* 0.25 ML O(hcp)/Ru(0001)-(2×2), surface Ru atom (bonded to 9 Ru, and to O of the adsorbate; 1.2 Å below the adsorbate-free surface's top heavy atom) beside intact adsorbed EtOH, coverage 0.99 × 10¹⁴ cm⁻²: RPBE ΔSCF on r²SCAN+rVV10 geometries Ru 3d5/2 BE (vs. EF, one-point calibration to experiment) 279.72 eV, binding energy offset of the ruthenium 3d5/2 photoemission peak from the substrate's own peak -0.27 eV
* clean (110)-oriented RuAl surface, surface Ru atom (bonded to H, 6 Al and 4 Ru, and to C and N of the adsorbate; 0.2 Å above the adsorbate-free surface's top heavy atom) beside reacted Ta(NMe2)5 (split into C8H24N4Ta (on Al and Ru), C2H5N (on Al and Ru) and H (on Ru)), coverage 1.00 × 10¹⁴ cm⁻²: RPBE ΔSCF on r²SCAN+rVV10 geometries (remark: its lab check passed, but had no case like this; its calibration, in a metal, may not carry over; other products may be lower) Ru 3d5/2 BE (vs. EF, one-point calibration to experiment) 279.61 eV